Calculated properties

At the HISS level, a Sc$_3$GeTe$_2$(001) slab [Fddd] (12.0 Å thick) shows a theoretical VBM–CBM gap of 0.00 eV.